First-principles data

| Formula | Symmetry | System | Method | Remark | Result |
|---|---|---|---|---|---|
| am-HfO₂ with a surface OH concentration of 6.7 per nm² | - | surface Hf atom (bonded to 6 O, and to O of the adsorbate; 1.5 Å below the adsorbate-free surface's top heavy atom) beside intact adsorbed HCHO, at a coverage of 0.84/nm² | HSE06 ΔSCF on r2SCAN+rVV10 geometries | its lab check passed, but had no case like this; one small patch, and a learned potential made the glass; at best metastable, as a reacted form is lower; a bond of the surface opens; less sure for a transition metal in a compound | hafnium 4f7/2 core-electron binding energy shift (ΔCEBE) from the same level in the substrate 0.95 eV |
| a-InGaZnO (In:Ga:Zn = 3:1:1) | - | O atom (bonded to 4 In at 2.05 to 2.31 Å), quenched, defect-free, sample ID 5 | LAK on r2SCAN geometries | such values missed their lab check; a learned potential made the glass | ¹⁷O NMR quadrupolar coupling parameter C_Q 1.92 MHz |
| C | Fd-3m | Hf on C's site, charge +1, spin 1/2, about Cs symmetry, nucleus: C with 4 C at 1.51 to 1.60 Å and 1 Hf at 2.27 Å, 1.53 Å from the atom with the most spin, mean of 2 alike | PBEsol on HSE06 geometries | - | A_iso(¹³C) -4.13 MHz; dipolar ¹³C hyperfine coupling constant T (A∥ = a_iso + 2T) 1.64 MHz; net spin within the atom's Voronoi cell 0.007 electrons |
| non-crystalline In₂O₃ | - | In atom (bonded to 6 O at 2.13 to 2.27 Å), quenched, defect-free, sample ID 5 | LAK on r2SCAN geometries | such values missed their lab check, which had only other elements; a learned potential made the glass | indium-115 quadrupolar coupling C_Q 149 MHz |